Calculated properties

Mo5Si3 (C2/c) was studied in DFT (PBEsol), where its density of states within about 0.4 eV of the Fermi level equals 0.646 states/eV per atom.
Within DFT (PBEsol), tetragonal SnCdSe2 (P4/mmm) is found to have a volume of 24 Å³ per atom.
The V_Rb^× defect (10-fold site) in orthorhombic Rb2As3 (Fmmm) (30-atom supercell) was studied in r²SCAN+rVV10 (remark: doubtful: the moment doesn't fit the electron count, so bands are partly filled on this k-mesh), where its net spin moment of the cell equals 0.703 μB and its largest spin moment on one atom equals 0.061 μB.
Within DFT (PBEsol), a (100)-oriented tetragonal SrPt2CuGa surface (I-4m2) (4.2 Å thick layer) is found to have a surface energy of 1.1 J/m².
Within HSE06 hybrid DFT, the Cu_Ag defect (site 3 of 3) in monoclinic Ag6Zn6Sn (C2/m) (substitution level 1/12) is found to have a density of states within about 0.4 eV of the Fermi level of 0.227 states/eV per atom.
P substituting for S (next to 4 Ag and 2 Y) in CaYAgS3 (C2/m) (1 in 18) was studied in r2SCAN meta-GGA, where its substitution energy equals 1.7 eV.
The Cd_Ag defect in tetragonal W4Ag (I4/m) (substitution level 1/5) was studied in BEEF-vdW, where its substitution energy equals -0.2 eV.
The (11-20) surface of LuCuZnAs2 (P3m1) (6.0 Å film) was studied in r2SCAN meta-GGA, where its ionization potential equals 4.4 eV.
The Cl_S defect in tetragonal Mg2AgGaS4 (I-42m) (substitution level 1/16) was studied in r2SCAN meta-GGA, where its lattice constant a equals 5.723 Å, its lattice constant c equals 10.96 Å, its mean distance from the doped site to its 4 nearest neighbours equals 2.683 Å and its change in volume per atom equals 1.724 %.
Within PBEsol+DMFT, orthorhombic PdPt5AlIn (Immm) is found to have a largest lasting moment of a d shell in the paramagnet of 0.059 μB, a largest instantaneous moment of a d shell of 0.743 μB and a mass enhancement of the quasiparticles of 1.013.
UPtGa (P-62m) was studied in HSE06 hybrid DFT, where its density of states within about 0.4 eV of the Fermi level equals 0.407 states/eV per atom, its spin polarisation near the Fermi level equals 12.91 % and its largest spin moment on one atom equals 2.089 μB.
Within HSE06 hybrid DFT, a (100)-oriented monoclinic CoNiInSb surface (P21) (19.4 Å thick layer) is found to have a work function of 4.4 eV.
Within r2SCAN meta-GGA, a (100)-oriented orthorhombic Sc3Ir2Cu surface (Cmmm) (4.6 Å thick layer) is found to have a mean distance to the nearest neighbour of 2.642 Å, a distance between the film's outermost nuclei of 2.494 Å and a shortest distance between two atoms of 2.605 Å.
Within DFT (PBEsol), the Pb_Ga defect (site 4 of 4) in orthorhombic Ga7P5As2 (Imm2) (substitution level 1/14) is found to have a calculated widest gap near the Fermi level of 0.445 eV and a calculated gap between filled and empty levels of 0.000 eV.
The V_Hf^× defect in cubic HfZr3N (Pm-3m) (40-atom supercell) was studied in LAK, where its density of states within about 0.4 eV of the Fermi level equals 0.765 states/eV per atom.
The (101) surface of PdAg4Zn5 (P4/mmm) (12.1 Å film) was studied in DFT (PBEsol), where its density of states within about 0.2 eV of the Fermi level equals 0.315 states/eV per atom.